At the r2SCAN molecular dynamics level, the recoil ejection of NH from the surface of GaN(10-10), with one OH on each top Ga and one H on each top N (kick along the outward normal to the group NH as a whole, which has 3 N-Ga bonds to the surface and whose N lies 2.22 Å below the highest atom, 0.99 nm² cell at 0 K, one trajectory after a recoil of 8.318 eV) shows a kinetic energy of the NH along the normal (at 5.36 fs) of 6.76 eV, a kinetic energy of the NH along the normal (at 11.88 fs) of 3.40 eV, a kinetic energy of the NH along the normal (at 20.65 fs) of 1.22 eV, a kinetic energy of the NH along the normal (at 36.99 fs) of 0.63 eV, a kinetic energy of the NH along the normal (at 55.36 fs) of 0.42 eV and a kinetic energy of the NH along the normal (at 80.17 fs) of 0.26 eV.